Calculated properties

| Crystal | Symmetry | System | Method | Remark | Result |
|---|---|---|---|---|---|
| InGaPSb | Pmm2 | -0.8% biaxial strain parallel to (001) | CHGNet 0.3.0 (machine-learned potential) | doubtful: it relaxed to a cell whose proportions differ from the given one's by over 8% | elastic strain energy 0.391 meV per atom; average in-plane stress (σxx + σyy)/2 (tensile > 0) -0.252 GPa |
| ordered Si₂.₅Ge₀.₅N₄ | Pm | +1.5% biaxial strain parallel to (001) | r²SCAN | doubtful | elastic strain energy 6.712 meV per atom |
| Bi₂Se₃ | Pnma | +2% biaxial strain parallel to (100) | PBE+D3(BJ) | - | elastic strain energy 5.082 meV per atom; average in-plane stress (σxx + σyy)/2 (tensile > 0) 1.454 GPa |
| ordered Ga₀.₅Al₀.₅N | P3m1 | +0.5% biaxial strain parallel to (0001) | GGA-PBEsol | - | elastic strain energy 0.703 meV per atom; average in-plane stress (σxx + σyy)/2 (tensile > 0) 2.191 GPa |
| beta-GaN | - | +2% biaxial strain parallel to (110) | Stillinger-Weber (force field) | - | elastic strain energy 11.07 meV per atom; average in-plane stress (σxx + σyy)/2 (tensile > 0) 7.615 GPa |
| MgCdSSe | R3m | [112̄0] axis strained by +2.25%, remaining dimensions unchanged | PET-OMat-S+D3(BJ) (machine-learned potential) | - | elastic strain energy 3.187 meV per atom; applied uniaxial stress (σ > 0 for tension) 1.740 GPa |
| ScAl₃O₆ | Cm | +1.2% biaxial strain parallel to (100) | WC | - | elastic strain energy 2.607 meV per atom; average in-plane stress (σxx + σyy)/2 (tensile > 0) 3.361 GPa |
| Na₂TaNbO₆ | Fm3̄m | [110] axis strained by +2%, remaining dimensions unchanged | MACE-MPA-0 (machine-learned potential) | - | elastic strain energy 4.749 meV per atom; applied uniaxial stress (σ > 0 for tension) 5.870 GPa |